crystal, system, theory, remark, result
magnesium substituting for a single silicon atom 3.5 Å beneath the nickel-terminated (100) surface of delta-Ni₂Si, indices refer to a cell with b < a < c, RPBE on rescaled rev-vdW-DF2 geometries, the same calculation in rev-vdW-DF2 missed its lab check on pure metals; the clean slab may be magnetic, "ΔE_sub (Mg from Mg(s), Si to Si(s)) 1.37 eV"
Al₃Sc(111) slab with one Zr atom substituted at the Sc site 0.2 Å below its Al/Sc-terminated surface, -, BEEF-vdW on rescaled rev-vdW-DF2 geometries, the same calculation in rev-vdW-DF2 missed its lab check on pure metals, "ΔE_sub (Zr from Zr(s), Sc to Sc(s)) -0.23 eV; segregation energy E_seg with respect to the same type of site at a depth of 4.9 Å (negative if this site is favoured) -0.02 eV"